Simulation summary

crystal & symmetry & system & method & remark & result & expt. \\
\hline
KLiO & Cmce & - & r²SCAN & - & volume 14.5 Å³ per atom & - \\
hexagonal gadolinium copper oxide GdCuO$_2$ & P6$_3$/mmc & (0001) plane strained biaxially by -1% & DD-r²SCANH & - & largest spin moment on one atom 6.944 μB & - \\
rhombohedral BaGeF & R$\bar{3}$m & - & GGA-PBEsol & - & volume 23.2 Å³ per atom & - \\
monoclinic SnLiCsBr$_4$Cl$_2$ & C2 & (001) plane strained biaxially by -3% & DD-RSH-CAM & - & calculated band gap 5.31 eV & - \\
monoclinic intermetallic CuAgIn & Cc & - & PET-OMat-S (machine-learned potential) & doubtful: the cell and its end members may not have kept one structure & energy of mixing from Ag2In and Cu2In in the C2/c structure 11.48 meV/atom & - \\
monoclinic BaCN$_2$ & C2/m & - & GGA-PBEsol & - & highest zone-centre vibration of the computed cell 2008 cm⁻¹ & - \\
CsKSb2O4 & C2 & - & DFT-LDA & doubtful: it relaxed to a cell whose proportions differ from the given one's by over 8% & formation energy -1.57 eV per atom & - \\
L12 Co$_3$V & - & - & GGA-PBEsol & - & formation energy -0.22 eV per atom & - \\
rutile SnO$_2$ & - & uniaxially strained by -2% along [001] & HSE & - & calculated smallest direct gap 3.053 eV; energy relative to the unstrained cell 5.577 meV/atom; uniaxial stress, positive in tension -7.189 GPa & unstrained SnO2 (P42/mnm): band gap 3.5 eV (approximate) \\
Si3GeC4 & P-43m & - & GGA-PBEsol & - & volume 10.7 Å³ per atom & - \\
PdO2 & P-3m1 & - & DFT-LDA & doubtful: it relaxed to a cell whose proportions differ from the given one's by over 8% & lowest optical phonon at the zone centre (negative if imaginary) 509.5 cm⁻¹; mean electronic relative permittivity 11.69; long-wavelength refractive index (mean over directions) 3.418 & - \\
orthorhombic intermetallic Ru$_2$IrAg & Pmmm & - & rSCAN & - & density of states within about 0.2 eV of the Fermi level 1.098 states/eV per atom; mean Fermi velocity 3.563 10⁵ m/s & - \\